gaseous MnCl3⁺, sextet, rearranged, cation of: manganese trichloride
functional: ωB97X-D3(BJ)
shortest Mn-Cl distance: 2.115 Å